Computed values

According to MACE-MPA-0 (machine-learned potential), a neutral nitrogen vacancy (VN) (site 4 of 4) in InAl2N3 (indium aluminum nitride) [R3, no. 146] (24-atom cell, from the pure elements) has a ΔEf of 4.92 eV.

At the PBEsol level, a substitutional gold impurity at the platinum site (AuPt) (next to 8 Co and 4 Pt) in Co4Pt5 intermetallic [I4/mmm, no. 139] (1 in 15) (remark: doubtful) shows a M_tot per cell of 27.98 Bohr magnetons.

At the r2SCAN level, a (1 0 0)-oriented CdHg2SSe2 surface [Cmc2_1, no. 36] (12.8 Å film) shows an E_vac − E_VBM of 5.87 eV.

According to TM, a (0 0 1)-oriented yttrium disulfide surface [P2_1/c, no. 14] (11.6 Å film) has an electron affinity χ of 3.80 eV.